Calculations on V4Fe4Ir5 in I4/m with PBEsol yield a N(E) within ~0.4 eV of EF of 0.999 states/eV per atom, a Voigt–Reuss–Hill shear modulus of 150.1 GPa, a Hill-averaged Young's modulus of 385.4 GPa, an elastic stiffness coefficient c11 of 475.9 GPa, an elastic stiffness coefficient c12 of 205.9 GPa and an elastic stiffness coefficient c13 of 225.4 GPa.

Calculations on Sc4Pd2Ag in R-3m with PET-OMat-S (machine-learned potential) yield a lowest optical phonon frequency at Γ (imaginary shown as negative) of 77.26 1/cm.

With HSE06, we obtain for Sr on the Cs site in tetragonal Cs2InF5 in P4/mmm, #123 (sublattice concentration 1/8) a theoretical widest DOS gap near the Fermi level EF of 6.598 eV and a theoretical E_LUMO − E_HOMO of 0.000 eV.

Calculations on orthorhombic Sc7RuN8 in Fmmm, #69 (dopants close together) with PBEsol+DMFT yield a maximum dynamically screened moment of a d shell in the paramagnetic state of 0.515 Bohr magnetons and a largest instantaneous d-shell magnetic moment of 1.526 Bohr magnetons.

With HSE06, we obtain for Se on the Te site in orthorhombic Sn2STe in Pmc2_1, #26 (sublattice concentration 1/8) a theoretical widest DOS gap near the Fermi level EF of 0.628 eV and a theoretical E_LUMO − E_HOMO of 0.628 eV.

Calculations on Pd9Au2Ag in P4/mmm with PBEsol yield a N(E) within ~0.4 eV of EF of 1.237 states/eV per atom.

With WC, we obtain for the (100) face of tetragonal SrScSn in P4/nmm, #129 (9.5 Å slab) a N(E) within ~0.2 eV of EF of 1.379 states/eV per atom.

Calculations on trigonal NiAl in P3m1, #156 with LDA yield a N(E) within ~0.2 eV of EF of 0.581 states/eV per atom.

With HSE06, we obtain for As on the Se site (site 1 of 4) in rhombohedral Zn3Ga2Se6 in R3, #146 (sublattice concentration 1/18) (remark: doubtful: it includes the strain energy of another functional's geometry) a substitution energy E_sub of 2.2 eV.

Calculations on Au on the Ni site (6-fold site) in hexagonal ZrNiAl in P-62m, #189 (x_Au = 16.7%) with PBEsol yield a N(E) within ~0.4 eV of EF of 0.655 states/eV per atom.

Calculations on Pd on the Ni site (11-fold site) in hexagonal Ni2Sn in P6_3/mmc, #194 (sublattice concentration 1/24) with r2SCAN yield a N(E) within ~0.4 eV of EF of 0.576 states/eV per atom.

With SevenNet-l3i5+D3(BJ) (machine-learned potential), we obtain for PtOF2 in Pca21 a heat of formation of -0.9 eV per atom.

With r2SCAN+D3(BJ)+SOC, we obtain for monoclinic InBiS in C2/m, #12 (remark: doubtful: the gap is so narrow that the bands may be inverted) a CBM effective mass of 0.10 m₀.

With PBEsol, we obtain for SmTl3 in Pm-3m a N(E) within ~0.2 eV of EF of 3.866 states/eV per atom, an average vF of 1.107 10⁵ m/s, a spin polarization near the Fermi level of 85.75 % and a largest atomic spin magnetic moment of 5.731 Bohr magnetons.

With PBEsol, we obtain for rhombohedral Sc2AsPO6 in R3m, #160 a theoretical energy gap of 3.6 eV.

With HSE12s, we obtain for Pb on the Sn site (site 5 of 5) in monoclinic Sn5Ge8C in Cm, #8 (sublattice concentration 1/15) a theoretical E_LUMO − E_HOMO of 0.000 eV.

Calculations on orthorhombic V3Pd6CuAg2 in Cmmm, #65 with PBEsol+DMFT yield a maximum dynamically screened moment of a d shell in the paramagnetic state of 0.862 Bohr magnetons, a largest instantaneous d-shell magnetic moment of 2.140 Bohr magnetons and a quasiparticle mass enhancement of 1.573.

Calculations on cubic SrPd4Ag in F-43m, #216 with MACE-MPA-0 (machine-learned potential) yield a K0 of 82 GPa.

Calculations on monoclinic Sc3NO3 in P2_1/m, #11 with r2SCAN+D3(BJ)-ATM yield a CBM effective mass of 0.47 m₀.

With PBEsol, we obtain for a neutral Sn vacancy in a sheet of SnZnTe2 (supercell size: 36 atoms, reference: pure elements) an energy of formation of 1.8 eV.

Calculations on Au on the Ge site in orthorhombic GeClBr in Pmn2_1, #31 (sublattice concentration 1/8) with HSE06 (remark: doubtful) yield a net magnetic moment of the simulation cell (spin only) of 0.000 Bohr magnetons and a largest atomic spin magnetic moment of 0.000 Bohr magnetons.

Calculations on In on the Pt site (site 3 of 5) in trigonal Pt5S4Se5Te in P3m1, #156 (sublattice concentration 1/15) with r2SCAN+D3(BJ) yield a cell parameter a of 3.699 Å, a c of 25.82 Å, an average distance from the dopant site to its 6 nearest neighbors of 2.684 Å and a volumetric strain based on volume per atom of -0.047 %.

With PET-OMAD-S (machine-learned potential), we obtain for GaAl3N2P2 in P3m1 a lowest optical phonon frequency at Γ (imaginary shown as negative) of 77.60 1/cm.

With PBEsol, we obtain for Ta on the Ti site in orthorhombic WTiC2 in Pmm2, #25 (sublattice concentration 1/8) a substitution energy E_sub of -0.3 eV.